Computed values

With DFT-HSE06, we obtain for the (1 1 0) surface of MoNbTaW in P4mm (slab thickness = 11.3 Å) an E$_{vac}$ − E$_{F}$ of 4.71 eV. Calculations on the (1 0 0) surface of BiBrCaS$_{2}$ in C2/m (slab thickness = 13.2 Å) with DFT-r2SCAN yield a calculated bandgap energy of 1.58 eV. With DFT-r2SCAN, we obtain for a bismuth substitutional on barium (Bi$_\text{Ba}$) (site 3 of 3) in γ-Ba$_{4}$O$_{9}$Ta$_{2}$ in P6$_{3}$/m (sublattice concentration 1/8) a substitution energy of 5.70 eV. Calculations on Se substituting for P in ScZr2P in Cmcm (1 in 6) with r²SCAN+SOC (remark: doubtful: it includes the strain energy of another functional's geometry) yield a substitution energy of 0.32 eV. With HISS, we obtain for the (1 0 0) surface of F$_{4}$Tl$_{2}$Zn in I4/mmm (slab thickness = 8.2 Å) a calculated bandgap energy of 5.54 eV. With DFT-HSE06, we obtain for CdPb$_{4}$Sn$_{2}$Te$_{8}$Zn in I4/mmm a calculated bandgap energy of 0.00 eV. With DFT-HSE06, we obtain for Ge$_{3}$PbSe$_{2}$Sn$_{4}$Te$_{6}$ in Pm a calculated bandgap energy of 0.44 eV. With DFT-r2SCAN, we obtain for the (1 0 0) surface of Ga$_{2}$MgN$_{4}$Si in I-42m (slab thickness = 6.8 Å) a surface energy of 3.52 J/m2. With DFT-HSE06, we obtain for the (10-11) surface of Ag7In6 in R-3m (9.6 Å film) a DOS near E$_{F}$ (about ±0.2 eV) of 0.268 states/eV per atom. With PET-OMat-S (machine-learned potential), we obtain for Cu substituting for Si in CsCl-type RuSi in Pm-3m (1 in 16) a substitution energy of 0.82 eV. With r²SCAN+SOC, we obtain for an indium substitutional on yttrium (In$_\text{Y}$) in AlB2-type Si$_{2}$Y (sublattice concentration 1/8) a DOS near E$_{F}$ (about ±0.4 eV) of 0.492 states/eV per atom. Calculations on neutral aluminum on the indium site (Al$_\text{In}$) (next to 4 Sb) in Al$_{3}$In$_{3}$P$_{2}$Sb$_{4}$ in P1 (24-atom supercell, elemental reference states) with r²SCAN+D3(BJ)-ATM yield an E$_{form}$ of -0.34 eV. Calculations on neutral arsenic on the aluminum site (As$_\text{Al}$) (site 2 of 3) in Al$_{3}$As$_{8}$Ga$_{2}$In$_{3}$ in Cm (48-atom supercell) with DFT-HSE06 yield a calculated max. energy gap near E$_{F}$ of 0.846 eV and a calculated HOMO-LUMO energy gap ΔE$_{HL}$ of 0.846 eV. With SCAN+rVV10, we obtain for the (1 1 0) surface of NiRhVZn in P4mm (slab thickness = 7.7 Å) a DOS near E$_{F}$ (about ±0.2 eV) of 0.795 states/eV per atom. With DFT-r2SCAN, we obtain for the (110) surface of Zr2MoCu in P4/mmm (9.4 Å film) an E$_{vac}$ − E$_{F}$ of 4.21 eV. With DFT-PBEsol, we obtain for Zr4RuOs3Fe4Sn4 in P-43m a ΔE$_{f}$ of -0.30 eV per atom. With PET-OMat-S (machine-learned potential), we obtain for Al$_{4}$AsInP$_{2}$Sb$_{2}$ in Imm2 a longitudinal wave velocity of the polycrystalline aggregate of 5.186 km s⁻¹, an aggregate shear-wave velocity V$_{S}$ of 2.948 km s⁻¹ and a Debye temperature (elastic) of 329.6 K. Calculations on neutral arsenic on the phosphorus site (As$_\text{P}$) (site 3 of 5) in AsNb$_{7}$P$_{7}$Ta in P2 (32-atom supercell, elemental reference states) with DFT-PBEsol yield an E$_{form}$ of 0.80 eV. Calculations on a titanium substitutional on cobalt (Ti$_\text{Co}$) in cubic Laves phase Co$_{2}$Ta (doped with 6.25% titanium) with DFT-r2SCAN yield an a of 6.800 Å, an avg. dopant–NN distance (6 neighbors) of 2.425 Å and a relative change in volume per atom of 1.976 %. With PET-OMat-S (machine-learned potential), we obtain for neutral titanium on the hafnium site (Ti$_\text{Hf}$) (next to 2 C and 4 N) in C$_{2}$Hf$_{3}$N$_{2}$Ti in P4/mmm (32-atom supercell, elemental reference states) an E$_{form}$ of 0.44 eV. With DFT-PBEsol, we obtain for the (010) surface of SnGe5 in P21/m (4.1 Å film, hydrogen-capped) an E$_{vac}$ − E$_{CBM}$ of 3.20 eV. With DFT-PBEsol, we obtain for a neutral Sr vacancy in SrZnO2 in P3121 (36-atom cell, from the pure elements) an E$_{form}$ of 7.59 eV. With DFT-HSE06, we obtain for AgAlCd$_{2}$Te$_{4}$ in I-42m a ΔE$_{f}$ of -0.54 eV per atom. Calculations on the (001) surface of Li2O in Pnma (5.8 Å film) with DFT-PBEsol yield an E$_{vac}$ − E$_{CBM}$ of 1.13 eV. Calculations on CuInSn$_{2}$ in P4/mmm with DFT-PBEsol yield a DOS near E$_{F}$ (about ±0.4 eV) of 0.426 states/eV per atom. With PBEsol+SOC, we obtain for AlCrF$_{6}$ in R-3 a largest on-site spin moment of 2.787 μB and a maximum on-site orbital magnetic moment (absolute value) of 0.041 μB. With DFT-HSE06, we obtain for an arsenic substitutional on carbon (As$_\text{C}$) in H$_{3}$Sn$_{2}$PCO$_{3}$Cl$_{2}$ in P-1 (sublattice concentration 1/4) (remark: doubtful: it includes the strain energy of another functional's geometry) a substitution energy of 3.46 eV. With vdW-DF-cx, we obtain for the neutral bromine self-interstitial (Br$_\text{i}$) in BrFeO in P2/c (24-atom supercell) (remark: doubtful: the cell, or its vacuum, may be too small for this result) a net spin magnetization integrated over the cell of 0.014 μB. With DFT-r2SCAN, we obtain for the (10-10) surface of MgYPd4Sn2 in R-3m (4.0 Å film) a surface energy of 1.18 J/m2. Calculations on the (11-20) surface of HgS$_{3}$TeZn$_{3}$ in P3m1 (slab thickness = 10.0 Å) with DFT-r2SCAN yield a surface energy of 0.21 J/m2. Calculations on a neutral As vacancy (site 4 of 4) in Al2PAs in P3m1 (64-atom cell) with DFT (LDA) (remark: doubtful: the moment doesn't fit the electron count, so bands are partly filled on this k-mesh) yield a net spin magnetization integrated over the cell of 0.556 μB and a largest on-site spin moment of 0.095 μB. With DFT-PBEsol, we obtain for the (0001) surface of IrN$_{3}$Sr$_{3}$ in P6$_{3}$/m (slab thickness = 10.5 Å) a calculated bandgap energy of 0.00 eV.